[r2SCAN+rVV10] bare Si0.5Ge0.5(100) in the p(2×2) buckled-dimer reconstruction, reaction SiHCl3 → SiHCl2* + Cl*, in-plane cell area 1.22 nm² (remark: one random arrangement of the alloy): d_TS(Si–Ge) of the bond formed in the reaction = 2.96 angstrom, d_TS(Cl–Si) of the bond formed in the reaction = 2.40 angstrom, d_TS(Si–Cl) of the bond cleaved in the reaction = 2.18 angstrom, lower limit on the imaginary-mode wavenumber at the TS = 80 cm-1, zero-point correction to the TS energy referenced to the separated reactants = 0.00 eV
[r2SCAN+rVV10] clean Ge(001)-2×1, reaction SiH2Cl2(g) → SiHCl2* + H* (dissociative adsorption) at neighbouring atoms of two dimers in one row (bare Ge and bare Ge), 2.56 nm² cell: transition-state interatomic distance of the Si–Ge bond made in the reaction = 2.70 angstrom, transition-state interatomic distance of the H–Ge bond made in the reaction = 1.89 angstrom, TS bond length of the Si–H bond that is cleaved = 1.64 angstrom, minimum possible magnitude of the imaginary frequency at the saddle point = 100 cm-1